Sr10TeSSe8 (Cmmm) by SCAN+rVV10 (remark: doubtful: it includes the strain energy of another functional's geometry) → E_mix (ref. Sr5SSe4 and Sr5TeSe4, both I4/mmm) 4.845 meV per atom